Cd2ZnSe2S in Cmc2_1, #36, point defect Cd(i); r2SCAN+rVV10; change in total magnetization of the cell upon insertion of one Cd atom 0.00 μ_B